{"compound": "Pd4 Zn1", "space_group": "R-3m, rhombohedral", "method": "DFT-r2SCAN", "remark": "the magnetic order is undecided", "magnetic moment per atom [μB per atom]": 0.1}
{"compound": "Mg2MnNb2O8", "space_group": "C2/c", "method": "DFT-r2SCAN", "magnetic moment per atom [μB per atom]": 0.0}
{"compound": "Co3 Mn5", "space_group": "Im-3m, cubic", "method": "r2SCAN+rVV10", "magnetic moment per atom [μB per atom]": 1.7}
{"compound": "Ga1 Ni1 Sc1", "space_group": "Pnma, orthorhombic", "method": "DFT-r2SCAN", "magnetic moment per atom [μB per atom]": 0.0}
{"compound": "In31 S32 Te16 V1", "space_group": "Cm, monoclinic", "method": "r2SCAN+rVV10", "remark": "the magnetic order is undecided", "magnetic moment per atom [μB per atom]": 0.0}
{"compound": "Ca2 O12 Sc6 Sr1", "space_group": "P-3, trigonal", "method": "r2SCAN+rVV10", "magnetic moment per atom [μB per atom]": 0.0}
{"compound": "Ag1 Hg4 Se5", "space_group": "R3m, rhombohedral", "method": "DFT-r2SCAN", "magnetic moment per atom [μB per atom]": 0.0}
{"compound": "orthorhombic Sr2Si", "space_group": "Pnma, orthorhombic", "method": "r2SCAN+rVV10", "magnetic moment per atom [μB per atom]": 0.0}
{"compound": "P6 Pt4 Sr1", "space_group": "C2/c, monoclinic", "method": "r2SCAN+rVV10", "magnetic moment per atom [μB per atom]": 0.0}
{"compound": "Ba1 Cd7 I40 Rb24", "space_group": "I-4m2, tetragonal", "method": "HSEsol", "magnetic moment per atom [μB per atom]": 0.0}
{"compound": "B1 Ga7 N8 O16 Zn16", "space_group": "Pm, monoclinic", "method": "B3LYP", "magnetic moment per atom [μB per atom]": 0.0}
{"compound": "La15Cu16ScO48", "space_group": "R3", "method": "r2SCAN+U", "magnetic moment per atom [μB per atom]": 0.0}
{"compound": "Ca24Co5RhO36", "space_group": "P-3", "method": "r2SCAN+U", "remark": "the magnetic order is undecided", "magnetic moment per atom [μB per atom]": 0.0}
{"compound": "PbLa3I3", "space_group": "I4132", "method": "DFT-r2SCAN", "magnetic moment per atom [μB per atom]": 0.0}
{"compound": "As2 S1 Sc3", "space_group": "Immm, orthorhombic", "method": "DFT-PBEsol", "magnetic moment per atom [μB per atom]": 0.0}
{"compound": "Pd2Ag3", "space_group": "R-3m", "method": "DFT-r2SCAN", "magnetic moment per atom [μB per atom]": 0.0}
{"compound": "Ti3Cu3O", "space_group": "Fd-3m", "method": "DFT-r2SCAN", "magnetic moment per atom [μB per atom]": 0.2}
{"compound": "Ga1 Mn1 Rh2", "space_group": "Fm-3m, cubic", "method": "DFT-r2SCAN", "magnetic moment per atom [μB per atom]": 0.0}
{"compound": "Ru4 Ta11", "space_group": "P42/mnm, tetragonal", "method": "DFT-r2SCAN", "magnetic moment per atom [μB per atom]": 0.0}
{"compound": "Al1 Cr7 Ta3 V1", "space_group": "P3m1, trigonal", "method": "DFT-r2SCAN", "magnetic moment per atom [μB per atom]": 0.0}
{"compound": "orthorhombic SrCuO2", "method": "DFT-r2SCAN", "magnetic moment per atom [μB per atom]": 0.0}
{"compound": "Ba16 O40 S1 Te7", "space_group": "P-1, triclinic", "method": "r2SCANh", "magnetic moment per atom [μB per atom]": 0.0}
{"compound": "Ni3Cu7", "space_group": "R-3m", "method": "DFT-r2SCAN", "remark": "the magnetic order is undecided", "magnetic moment per atom [μB per atom]": 0.0}
{"compound": "Bi1 Ho1 O6 Sr2", "space_group": "P21/c, monoclinic", "method": "DFT-r2SCAN", "remark": "4f moments left out", "magnetic moment per atom [μB per atom]": 0.0}